{"compound": "Li₃Ta₃OSeSF₁₂", "space_group": "P4/n, No. 85", "method": "r2SCANh", "ΔE_f [eV per atom]": -3.08}
{"compound": "Ba₂LuTaS₆", "space_group": "P2₁/c, No. 14", "method": "DFT-HSE06", "ΔE_f [eV per atom]": -1.90}
{"compound": "BeSi₂C₂", "space_group": "R3m, No. 160", "method": "DFT-r2SCAN", "ΔE_f [eV per atom]": 0.08}
{"compound": "MgPo", "space_group": "P63mc", "method": "phonons at Γ and the response to a field (r2SCAN+rVV10)", "relative permittivity ε_r (static, AMSET input)": 8.3, "effective phonon energy for polar optical scattering [meV]": 33}